First-principles data

Calculations on hexagonal CoAg2Cu (space group P-6m2, No. 187) (+1% biaxial (0001) strain at constant perpendicular cell length) with WC yield a density of states within about 0.2 eV of the Fermi energy of 0.801 states/eV per atom, a ⟨v_F⟩ of 4.063 10⁵ m/s, a spin polarization P close to the Fermi level of -61.22 % and a maximum site-projected spin moment of 1.915 Bohr magnetons. With DFT-PBE, we obtain for tetragonal Nd2CuO4 (space group I4/mmm, No. 139) (remark: doubtful) a density of states within about 0.2 eV of the Fermi energy of 0.298 states/eV per atom and a spin polarization P close to the Fermi level of 49.21 %. With rSCAN, we obtain for trigonal TaMoSe3Te (space group P3m1, No. 156) a density of states within about 0.2 eV of the Fermi energy of 0.443 states/eV per atom. Calculations on orthorhombic Pd5RuGe3 (space group Amm2, No. 38) with DFT-PBEsol yield a density of states within about 0.2 eV of the Fermi energy of 0.524 states/eV per atom. Calculations on hexagonal Ti3Ir3GeSi2 (space group P-6, No. 174) with revPBE yield a density of states within about 0.2 eV of the Fermi energy of 0.725 states/eV per atom. With DFT-PBEsol, we obtain for OsRhAl2 (space group Fm-3m) a density of states within about 0.2 eV of the Fermi energy of 0.328 states/eV per atom, a ⟨v_F⟩ of 7.789 10⁵ m/s, a polycrystalline shear modulus in the Voigt-Reuss-Hill approximation of 129.2 GPa, a VRH-averaged elastic modulus E of 326.4 GPa, an elastic stiffness c11 of 392.1 GPa and an elastic stiffness c12 of 148.7 GPa. Calculations on rhombohedral ReSTe (space group R3m, No. 160) (constrained to the WSTe lattice) with PBE+D3(BJ) yield a density of states within about 0.2 eV of the Fermi energy of 0.638 states/eV per atom and a ⟨v_F⟩ of 4.061 10⁵ m/s. With DFT-PBEsol, we obtain for tetragonal CuAsTe2 (space group P-4m2, No. 115) a density of states within about 0.2 eV of the Fermi energy of 0.287 states/eV per atom and a ⟨v_F⟩ of 4.117 10⁵ m/s.